Calculated properties

r2SCAN, at 300 K with vibrations predicts that LaHf3N4 (space group P63/mmc) has a r2SCAN volume at 300 K including vibrational effects of 13.04 Å^3/atom.